1. Mg₃HfTi₂Ni₆ in Cmmm: MACE-MPA-0 (machine-learned potential) VRH shear modulus G 42.49 GPa, Young's modulus (Voigt–Reuss–Hill average) 110.0 GPa, Poisson's ratio from the Hill-averaged bulk and shear moduli 0.294, polycrystalline P-wave velocity 4.739 km s⁻¹, polycrystalline transverse sound velocity 2.558 km s⁻¹, ΘD (elastic) 345.4 K
2. FeGe₄S₂Te₃ in Cm: SevenNet-l3i5 (machine-learned potential) VRH shear modulus G 22.20 GPa, Young's modulus (Voigt–Reuss–Hill average) 53.56 GPa, Poisson's ratio from the Hill-averaged bulk and shear moduli 0.206, polycrystalline P-wave velocity 3.197 km s⁻¹, polycrystalline transverse sound velocity 1.945 km s⁻¹, ΘD (elastic) 226.8 K
3. Cd₂ZnSe₃ in P3m1: Stillinger-Weber (force field) VRH shear modulus G 30.05 GPa, Young's modulus (Voigt–Reuss–Hill average) 76.86 GPa, elastic modulus C11 107.9 GPa, elastic modulus C12 39.73 GPa, elastic modulus C13 32.82 GPa, elastic modulus C33 96.35 GPa
4. 9R perovskite BaSiO₃: rigid-ion Morse (force field) VRH shear modulus G 64.65 GPa, Young's modulus (Voigt–Reuss–Hill average) 168.2 GPa, elastic modulus C11 227.8 GPa, elastic modulus C12 107.7 GPa, elastic modulus C13 52.65 GPa, elastic modulus C33 397.0 GPa
5. SrMnSn₃ in Pm3̄m: SevenNet-l3i5 (machine-learned potential) (remark: not the ground state) VRH shear modulus G 6.48 GPa, Young's modulus (Voigt–Reuss–Hill average) 18.65 GPa, maximum zone-centre vibrational frequency of the computational cell 205.7 1/cm, Poisson's ratio from the Hill-averaged bulk and shear moduli 0.438
6. MgLa₂SiO₆ in R3̄: MACE-MPA-0 (machine-learned potential) VRH shear modulus G 87.98 GPa, Young's modulus (Voigt–Reuss–Hill average) 225.1 GPa, elastic modulus C11 283.3 GPa, elastic modulus C12 124.3 GPa, elastic modulus C13 96.74 GPa, elastic modulus C33 328.1 GPa
7. TaCo in R3̄m: EAM (force field) (remark: doubtful: it relaxed to a cell whose proportions differ from the given one's by over 8%) VRH shear modulus G 51.75 GPa, Young's modulus (Voigt–Reuss–Hill average) 142.4 GPa, Poisson's ratio from the Hill-averaged bulk and shear moduli 0.376, polycrystalline P-wave velocity 4.279 km s⁻¹, polycrystalline transverse sound velocity 1.905 km s⁻¹, ΘD (elastic) 265.8 K
8. CaLaIrZn in Amm2: PET-OMat-S (machine-learned potential) VRH shear modulus G 23.74 GPa, Young's modulus (Voigt–Reuss–Hill average) 62.51 GPa, Poisson's ratio from the Hill-averaged bulk and shear moduli 0.317, polycrystalline P-wave velocity 3.483 km s⁻¹, polycrystalline transverse sound velocity 1.804 km s⁻¹, ΘD (elastic) 206.0 K
9. V₇Mn in I4/mmm: MACE-MPA-0 (machine-learned potential) VRH shear modulus G 58.61 GPa, Young's modulus (Voigt–Reuss–Hill average) 160.4 GPa, elastic modulus C11 273.4 GPa, elastic modulus C12 190.8 GPa, elastic modulus C13 141.4 GPa, elastic modulus C33 335.0 GPa
10. HfNi₂Zn in P4/mmm: PET-OMat-S (machine-learned potential) VRH shear modulus G 45.92 GPa, Young's modulus (Voigt–Reuss–Hill average) 124.0 GPa, elastic modulus C11 165.6 GPa, elastic modulus C12 124.0 GPa, elastic modulus C13 119.4 GPa, elastic modulus C33 191.3 GPa
11. Y5P4Sb in R-3m: PET-OMAD-S (machine-learned potential) VRH shear modulus G 52.19 GPa, Young's modulus (Voigt–Reuss–Hill average) 129.0 GPa, elastic modulus C11 144.4 GPa, elastic modulus C12 41.07 GPa, elastic modulus C13 56.42 GPa, elastic modulus C33 135.0 GPa
12. ordered Sn₂.₅Ge₀.₅Pb₂ in Cm: MACE-MPA-0 (machine-learned potential) VRH shear modulus G 8.67 GPa, Young's modulus (Voigt–Reuss–Hill average) 23.67 GPa, Poisson's ratio from the Hill-averaged bulk and shear moduli 0.366, polycrystalline P-wave velocity 2.473 km s⁻¹, polycrystalline transverse sound velocity 1.137 km s⁻¹, ΘD (elastic) 114.4 K
13. K₂ZrCl₄Br₂ in I4/m: PBEsol VRH shear modulus G 5.63 GPa, Young's modulus (Voigt–Reuss–Hill average) 14.44 GPa, elastic modulus C11 17.81 GPa, elastic modulus C12 4.68 GPa, elastic modulus C13 8.72 GPa
14. Hf₂TiSi₂ in C2/m: PET-OMat-S (machine-learned potential) VRH shear modulus G 70.89 GPa, Young's modulus (Voigt–Reuss–Hill average) 182.2 GPa, Poisson's ratio from the Hill-averaged bulk and shear moduli 0.285, polycrystalline P-wave velocity 5.196 km s⁻¹, polycrystalline transverse sound velocity 2.848 km s⁻¹, ΘD (elastic) 364.0 K
15. Co₃Sn₂Pd₂Ni in P4̄m2: MACE-MPA-0 (machine-learned potential) (remark: doubtful: it relaxed to a cell whose proportions differ from the given one's by over 8%) VRH shear modulus G 38.87 GPa, Young's modulus (Voigt–Reuss–Hill average) 106.5 GPa, elastic modulus C11 184.0 GPa, elastic modulus C12 117.6 GPa, elastic modulus C13 126.3 GPa, elastic modulus C33 141.1 GPa
16. ReMoPBi₃ in Cm: MACE-MPA-0 (machine-learned potential) VRH shear modulus G 27.14 GPa, Young's modulus (Voigt–Reuss–Hill average) 70.75 GPa, Poisson's ratio from the Hill-averaged bulk and shear moduli 0.303, polycrystalline P-wave velocity 2.825 km s⁻¹, polycrystalline transverse sound velocity 1.501 km s⁻¹, ΘD (elastic) 179.3 K
17. Sc₂GaAlN₄ in P4mm: PBEsol VRH shear modulus G 154.6 GPa, Young's modulus (Voigt–Reuss–Hill average) 375.1 GPa, elastic modulus C11 423.1 GPa, elastic modulus C12 59.09 GPa, elastic modulus C13 149.7 GPa
18. Ir₃Pd₅ in P4/mmm: SevenNet-l3i5 (machine-learned potential) VRH shear modulus G 68.81 GPa, Young's modulus (Voigt–Reuss–Hill average) 186.9 GPa, elastic modulus C11 352.4 GPa, elastic modulus C12 137.0 GPa, elastic modulus C13 180.3 GPa, elastic modulus C33 277.3 GPa
19. HfTa₂Co₃Zn₆ in Cmm2: PET-OMat-S (machine-learned potential) VRH shear modulus G 42.94 GPa, Young's modulus (Voigt–Reuss–Hill average) 115.2 GPa, Poisson's ratio from the Hill-averaged bulk and shear moduli 0.342, polycrystalline P-wave velocity 4.128 km s⁻¹, polycrystalline transverse sound velocity 2.024 km s⁻¹, ΘD (elastic) 276.6 K
20. Rb₂KNF₆ in Fm3̄m: PET-MAD-S 1.6 (machine-learned potential) VRH shear modulus G 19.04 GPa, Young's modulus (Voigt–Reuss–Hill average) 49.77 GPa, elastic modulus C11 91.54 GPa, elastic modulus C12 18.66 GPa, elastic modulus C44 11.95 GPa, Poisson's ratio from the Hill-averaged bulk and shear moduli 0.307
21. LaAlWO₆ in P312: PET-OMat-S (machine-learned potential) VRH shear modulus G 54.62 GPa, Young's modulus (Voigt–Reuss–Hill average) 144.9 GPa, elastic modulus C11 261.5 GPa, elastic modulus C12 114.7 GPa, elastic modulus C13 88.86 GPa, elastic modulus C33 177.0 GPa
22. Cu₂HgSnS₂Te₂ in Fmm2: MACE-MPA-0 (machine-learned potential) VRH shear modulus G 14.54 GPa, Young's modulus (Voigt–Reuss–Hill average) 39.42 GPa, Poisson's ratio from the Hill-averaged bulk and shear moduli 0.356, polycrystalline P-wave velocity 3.287 km s⁻¹, polycrystalline transverse sound velocity 1.555 km s⁻¹, ΘD (elastic) 174.9 K
23. AgSO3 in P21/m: SevenNet-0 (machine-learned potential) (remark: doubtful: it relaxed to a cell whose proportions differ from the given one's by over 8%) VRH shear modulus G 10.90 GPa, Young's modulus (Voigt–Reuss–Hill average) 29.70 GPa, Poisson's ratio from the Hill-averaged bulk and shear moduli 0.362, polycrystalline P-wave velocity 3.296 km s⁻¹, polycrystalline transverse sound velocity 1.531 km s⁻¹, ΘD (elastic) 216.0 K
24. Ag₂CuPTe₄ in I4̄: PET-MAD-S 1.6 (machine-learned potential) VRH shear modulus G 15.29 GPa, Young's modulus (Voigt–Reuss–Hill average) 41.36 GPa, elastic modulus C11 64.22 GPa, elastic modulus C12 41.76 GPa, elastic modulus C13 40.24 GPa, elastic modulus C33 51.79 GPa